| Formula | Space group | Theory | a [Å] | Unit-cell edge length c [Å] |
|---|---|---|---|---|
| PdCu₆Zn | P6̄m2, no. 187 | DFT (r2SCAN) | 5.162 | 4.221 |